DFT results

Calculations on gaseous W(PF3)⁺ (sextet, cation of: (trifluorophosphine)tungsten) with ωB97X-D3(BJ) yield a W-P distance of 2.409 Å.